* Nb4Mo [I4/m], (110) surface, 20.6 Å film: DFT (LDA) electron work function 3.40 eV
* Pt8Ni [I4/mmm], (100) surface, 12.3 Å film: GAM (remark: doubtful: it includes the strain energy of another functional's geometry) surface formation energy 1.81 J/m2
* MgBi2O6 [P42/mnm], Sb substituting for Bi, 12.5% Sb: DFT-HSE06 a-axis length 4.810 angstrom, cell parameter along the c axis 9.627 angstrom, average of the 6 shortest interatomic distances from the doping site 1.999 angstrom, change in cell volume per atom -1.445 %
* Hf4InC2Sb (11-20) surface [P-6m2, #187], 5.0 Å thick layer: DFT (LDA) electron work function 3.79 eV
* Ba4CrCuF12 [C2/m, #12]: r²SCAN0 (remark: doubtful: it includes the strain energy of another functional's geometry) ΔE_mix vs. Cmce Ba2CuF6 and Cmce Ba2CrF6 -19.31 meV/atom
* Cd5S2Se3 [C2], neutral O interstitial, 40-atom cell, from the pure elements: r²SCAN+D3(BJ)-ATM formation energy E_f 0.13 eV
* TaRuCoZn [F-43m], neutral Ta-on-Co antisite, 32-atom cell, from the pure elements: DFT-PBEsol formation energy E_f 2.05 eV
* CaNi4O8 [R-3m], Se substituting for O (site 1 of 2), 1 in 16: revPBE0 calculated widest band gap in the vicinity of the Fermi level 2.080 eV, calculated gap between the highest occupied and lowest unoccupied levels 2.080 eV, total magnetic moment per cell 4 Bohr magnetons, maximum local spin moment 1.741 Bohr magnetons
* Y4As2PSb [Cmmm]: PET-MAD-S 1.6 (machine-learned potential) polycrystalline shear wave velocity 3.034 km s⁻¹, Debye temperature (elastic) 339.8 K
* Nb11W [Immm, #71]: DFT-r2SCAN electronic density of states near the Fermi level (within about 0.4 eV) 1.264 states/eV per atom
* In2AlP3 [P21, #4], neutral V_Al, 24-atom supercell, elemental reference states: DFT (LDA) (remark: doubtful: it includes the strain energy of another functional's geometry) formation energy E_f 4.31 eV
* GeSb2Te4, neutral Ge vacancy in a sheet, 28-atom cell, from the pure elements: MACE-MPA-0 (machine-learned potential) formation energy E_f 1.01 eV
* Ni8Sn2Sb (001) surface [Immm, #71], 5.5 Å thick layer: DFT-HSE06 calculated band gap 0.00 eV
* Rb2NaCrF6 (110) surface [Fm-3m, #225], 5.9 Å thick layer: DFT-r2SCAN magnetization M 0.30 μB/atom
* GaPO2S2 [P1, #1], Sb_S (site 1 of 2), 1-in-12 replacement: r²SCAN+rVV10 calculated gap between the highest occupied and lowest unoccupied levels 1.178 eV
* AsP [P21/m, #11], 2D form, 1L: vdW-DF2 EA 4.06 eV